Simulation summary

Within SOGGA, La2Au (#164) (remark: doubtful) is found to have an average Fermi velocity of 2.785 10⁵ m/s. Within HSE06, CsRb2Ir3S6 (#8) (+2% biaxial strain in the (001) plane) is found to have a longest Ir–neighbour distance in the first coordination sphere of 2.446 Å and a strain along the (001) plane normal of -1.354 %. Within PET-OMAD-S (machine-learned potential), BeCd2ZnSe4 (#160) is found to have a K0 of 57 GPa. Within BEEF-vdW, Pb4GeCSn2 (R3m) is found to have a mean atomic volume of 35.0 Å³ per atom. TlO (#139) was studied in r2SCAN, where its minimum optical phonon frequency ω_min at the Γ point (imaginary modes negative) equals 80.33 1/cm. La7GaO12 (#1) was studied in SevenNet-l3i5 (machine-learned potential), where its Debye temperature from elastic constants equals 314.8 K. Within PBEsol, CoAlCu (#107) is found to have a K0 of 175 GPa. Within r2SCAN-L, WPdPt (#63) is found to have an E_f of -0.18 eV atom⁻¹. MgCd4S3Te2 (#160) (on the lattice of MgZn4S3Te2) was studied in HSE06, where its theoretical E_gap equals 1.17 eV. Within optB88-vdW, CaPbCl4 (P4/mmm) is found to have a minimum optical phonon frequency ω_min at the Γ point (imaginary modes negative) of 39.75 1/cm. Within PBEsol, PbNb2O6 (#12) (+3% biaxial strain in the (001) plane) is found to have a minimum optical phonon frequency ω_min at the Γ point (imaginary modes negative) of 48.13 1/cm. CaGe2Te3 (Immm) was studied in HLE17 (remark: doubtful), where its electron effective mass m* equals 0.14 m_e.